formula  symmetry  case  theory  result
Re3Pd  P63/mmc  -  r²SCAN  volume 14.6 Å³ per atom
Mg3Se2S  Cc, #9  copper replacing magnesium  the study of a defect (r2SCAN+rVV10, against HSE06's band edges)  defect's formation energy in mid-gap, under the growth that favours it 0.71 eV
MgPt7  Fm-3m, #225  dilute-limit Cu incorporation  r²SCAN  heat of solution of Cu -0.77 eV; heat of solution of Cu at saturation -0.11 eV; change of volume by one atom of Cu -2.9 Å³; excess of the heat at saturation over that from the element 0.66 eV
CeGa4  Imma, #74  -  r²SCAN  density 7.05 g/cm³; energy above competing phases 41 meV/atom; cohesive energy 3.53 eV/atom; states at Fermi level 0.43 per eV per atom
NaSr2Ga7  C222, #21  (010) surface  r²SCAN  work function 2.50 eV
Zr5Sn3O  P63/mcm, #193  -  r²SCAN  density 7.73 g/cm³; energy above competing phases 13 meV/atom; cohesive energy 5.68 eV/atom; states at Fermi level 0.56 per eV per atom
InB31N32  Imm2  -  HSE06+D3  energy of formation -1.21 eV per atom
CoHf6N4  Cmcm, #63  neutral nitrogen monovacancy  r²SCAN  change of the net moment by a vacancy 0.12 μB